First-principles data

| Crystal | Symmetry | System | Theory | Lowest Γ-point phonon frequency excluding acoustic modes (imaginary reported as negative) [cm^-1] |
|---|---|---|---|---|
| rhombohedral HfS₂ | R3̄m | 1.5 GPa | PET-OMat-S+D3(BJ) (machine-learned potential) | 147.9 |
| GdSeF | P4/nmm | - | r2SCAN | 79.46 |